{"formula": "borophosphosilicate glass (Si₂₈B₆P₄O₇₅, B:P:Si = 3:2:14)", "case": "reaction Si-O + CH3OH → Si-OCH3 + H-O of one molecule with one Si-O bond, after reaction at a typical 1.62 Å bond between the Si under attack (4 O neighbors) and the leaving O (2 Si neighbors, bond angle 143°)", "xc": "r2SCAN+rVV10", "remark": "the glass is a bond-switching model", "internuclear distance r between the attacked silicon and the leaving oxygen [Å]": 3.59, "distance between the attacked Si and the O of the molecule [Å]": 1.63, "O(molecule)–H(transferred) distance [Å]": 2.28, "distance between the leaving-group oxygen and the transferring hydrogen [Å]": 0.96}
{"formula": "Si₃₀B₈O₇₂ model of borosilicate glass with four B for every 15 Si", "case": "reaction Si-O + HCl → Si-Cl + H-O of one molecule with one Si-O bond, product state for one 1.62 Å Si–O bond chosen for a low-energy transition state, attacked Si bonded to 4 O, leaving O bonded to 2 Si with a bond angle of 127°", "xc": "r2SCAN+rVV10", "remark": "the glass is a bond-switching model", "internuclear distance r between the attacked silicon and the leaving oxygen [Å]": 2.71, "distance between the attacked Si and the Cl of the molecule [Å]": 2.03, "Cl(molecule)–H(transferred) distance [Å]": 2.98, "distance between the leaving-group oxygen and the transferring hydrogen [Å]": 0.97}
{"formula": "amorphous Si₄₀O₇₀ (SiOₓ, x = 1.75)", "case": "reaction Si-O + H2 → Si-H + H-O of one molecule with one Si-O bond, at one 1.65 Å bond picked for a low transition state, with the attacked Si bonded to 3 O and 1 Si, and the leaving O to 2 Si at an angle of 135° to the bond, in the product", "xc": "r2SCAN+rVV10", "remark": "the glass is a bond-switching model", "internuclear distance r between the attacked silicon and the leaving oxygen [Å]": 2.95, "Si–H distance (attacked atom to the molecule's attacking atom) [Å]": 1.47, "distance between the attacking H of the molecule and the transferred H [Å]": 3.03, "distance between the leaving-group oxygen and the transferring hydrogen [Å]": 0.97}
{"formula": "bond-switching model of amorphous SiO₂ at normal density", "case": "reaction Si-O + H2 → Si-H + H-O of one molecule with one Si-O bond, precursor state, intact molecule beside a representative 1.62 Å bond in a 127° Si–O–Si bridge, target Si bound to 4 O, departing O to 2 Si", "xc": "r2SCAN+rVV10", "remark": "the glass is a bond-switching model", "internuclear distance r between the attacked silicon and the leaving oxygen [Å]": 1.62, "Si–H distance (attacked atom to the molecule's attacking atom) [Å]": 4.38, "distance between the attacking H of the molecule and the transferred H [Å]": 0.74, "distance between the leaving-group oxygen and the transferring hydrogen [Å]": 4.85}